Computed values

* GaIn2SbN4 (P3m1, #156): MACE-MPA-0 (machine-learned potential) V/N 15.9 Å^3/atom
* Fe2TiC (Fm-3m, #225): MACE-MPA-0 (machine-learned potential) lowest zone-center optical phonon frequency (negative if imaginary) -43.52 cm^-1